rhombohedral C2CaCs2O6 (R-3m) was studied in r2SCAN shifted to the HSE06 gap, where its n_∞ equals 1.63, its clamped-ion dielectric permittivity ε(∞) equals 2.67, its index of refraction at 589 nm equals 1.65, its long-wavelength birefringence equals 0.135, its optical birefringence at 589 nm equals 0.143 and its Abbe number equals 62. orthorhombic BaSc2Se4 (Cmcm) was studied in r2SCAN+rVV10 shifted to the HSE06 gap, where its n_∞ equals 2.71, its clamped-ion dielectric permittivity ε(∞) equals 7.34, its index of refraction at 589 nm equals 3.05, its long-wavelength birefringence equals 0.092, its optical birefringence at 589 nm equals 0.145 and its photon energy at which the direct absorption coefficient reaches 1 μm⁻¹ equals 1.98 eV. trigonal Cl6CsHgSb (P312) was studied in r2SCAN+rVV10 shifted to the HSE06 gap, where its n_∞ equals 1.85, its clamped-ion dielectric permittivity ε(∞) equals 3.43, its index of refraction at 589 nm equals 1.92, its long-wavelength birefringence equals 0.016, its optical birefringence at 589 nm equals 0.021 and its Abbe number equals 19. tetragonal Na6O5Po (I4mm) was studied in r2SCAN shifted to the HSE06 gap + spin-orbit coupling, where its n_∞ equals 1.94, its clamped-ion dielectric permittivity ε(∞) equals 3.78, its index of refraction at 589 nm equals 2.09, its long-wavelength birefringence equals 0.009, its optical birefringence at 589 nm equals 0.046 and its photon energy at which the direct absorption coefficient reaches 1 μm⁻¹ equals 2.70 eV. TlSb(AsO4)2 (P-3) was studied in r2SCAN shifted to the HSE06 gap, where its n_∞ equals 1.81, its clamped-ion dielectric permittivity ε(∞) equals 3.29, its index of refraction at 589 nm equals 1.85, its long-wavelength birefringence equals 0.050, its optical birefringence at 589 nm equals 0.056 and its Abbe number equals 32. Within r2SCAN shifted to the HSE06 gap, monoclinic Ca2Mn2O2SSe (Cm) is found to have a n_∞ of 2.17, a clamped-ion dielectric permittivity ε(∞) of 4.72, an index of refraction at 589 nm of 2.28, a long-wavelength birefringence of 0.116, an optical birefringence at 589 nm of 0.154 and an Abbe number of 15. Measurements on CaAl2Si2O8 (anorthite, P-1) find a refractive index of 1.585 (average) and a size of the birefringence of 0.013 (at 589 nm, approximate value). triclinic CaAl2Si2O8 (CAS2) (P-1) was studied in r2SCAN shifted to the HSE06 gap, where its n_∞ equals 1.56, its clamped-ion dielectric permittivity ε(∞) equals 2.43, its index of refraction at 589 nm equals 1.57, its long-wavelength birefringence equals 0.021, its optical birefringence at 589 nm equals 0.021 and its Abbe number equals 74. Within r2SCAN shifted to the HSE06 gap + spin-orbit coupling, rhombohedral Ca3UO6 (tricalcium uranate) (R-3) is found to have a n_∞ of 1.87, a clamped-ion dielectric permittivity ε(∞) of 3.48, an index of refraction at 589 nm of 1.90, a long-wavelength birefringence of 0.016, an optical birefringence at 589 nm of 0.018 and an Abbe number of 34. orthorhombic Li2FeSiO4 (lithium iron silicate) (Pmn21) was studied in r2SCAN+U shifted to the HSE06 gap, where its n_∞ equals 1.70, its clamped-ion dielectric permittivity ε(∞) equals 2.90, its index of refraction at 589 nm equals 1.73, its long-wavelength birefringence equals 0.009, its optical birefringence at 589 nm equals 0.010 and its Abbe number equals 45. Within r2SCAN shifted to the HSE06 gap, monoclinic Ca5N2Se2 (C2/m) is found to have a n_∞ of 2.30, a clamped-ion dielectric permittivity ε(∞) of 5.29, an index of refraction at 589 nm of 2.52, a long-wavelength birefringence of 0.065, an optical birefringence at 589 nm of 0.064 and a photon energy at which the direct absorption coefficient reaches 1 μm⁻¹ of 2.43 eV. Within r2SCAN shifted to the HSE06 gap, trigonal AcO6RuSn (P-31c) is found to have a n_∞ of 2.16, a clamped-ion dielectric permittivity ε(∞) of 4.68, an index of refraction at 589 nm of 2.28, a long-wavelength birefringence of 0.094, an optical birefringence at 589 nm of 0.129 and an Abbe number of 10. Measurements on PbWO4 (I41/a) find a refractive index of 2.2 (stolzite, at 589 nm, natural mineral), an electronic permittivity of 4.3 (single crystal, in the basal plane, 293 K, infrared reflectivity oscillator fit) and a size of the birefringence of 0.08 (stolzite, at 589 nm). Within r2SCAN shifted to the HSE06 gap, stolzite (lead tungstate) is found to have a n_∞ of 2.17, a clamped-ion dielectric permittivity ε(∞) of 4.69, an index of refraction at 589 nm of 2.23, a long-wavelength birefringence of 0.058, an optical birefringence at 589 nm of 0.071 and an Abbe number of 25. monoclinic FO4VZr (C2/m) was studied in r2SCAN shifted to the HSE06 gap, where its n_∞ equals 2.02, its clamped-ion dielectric permittivity ε(∞) equals 4.08, its index of refraction at 589 nm equals 2.08, its long-wavelength birefringence equals 0.143, its optical birefringence at 589 nm equals 0.158 and its Abbe number equals 24. Within r2SCAN shifted to the HSE06 gap, monoclinic GdIO4W (C2/m) is found to have a n_∞ of 2.07, a clamped-ion dielectric permittivity ε(∞) of 4.28, an index of refraction at 589 nm of 2.15, a long-wavelength birefringence of 0.178, an optical birefringence at 589 nm of 0.222 and a photon energy at which the direct absorption coefficient reaches 1 μm⁻¹ of 2.56 eV. Within r2SCAN shifted to the HSE06 gap, La2SnO5 (Pnma) is found to have a n_∞ of 1.97, a clamped-ion dielectric permittivity ε(∞) of 3.88, an index of refraction at 589 nm of 2.01, a long-wavelength birefringence of 0.023, an optical birefringence at 589 nm of 0.024 and an Abbe number of 36. cubic PbHfO3 (Pm-3m) was studied in r2SCAN shifted to the HSE06 gap + spin-orbit coupling, where its n_∞ equals 2.44, its clamped-ion dielectric permittivity ε(∞) equals 5.96, its index of refraction at 589 nm equals 2.57, its Abbe number equals 14, its photon energy at which the direct absorption coefficient reaches 1 μm⁻¹ equals 3.10 eV and its calculated onset–gap separation (E_onset − E_gap) equals 0.00 eV.